Calculations on a gold-for-indium substitution in ordered In<sub>0.5</sub>Al<sub>0.5</sub>P in P-4m2 with DD-RSH-CAM yield a photoluminescence linewidth at 300 K for recombination of a valence-band hole with the defect in charge state -2 of 0.24 eV.